Simulation summary

formula, symmetry, theory, maximum magnetic moment on an individual atom [μB], volume magnetization μ_0M [T], FM stabilisation energy against the most favourable competing order [meV per magnetic atom]
Cr5BS8, No. 216, r2SCAN, 3.23, 0.00, -6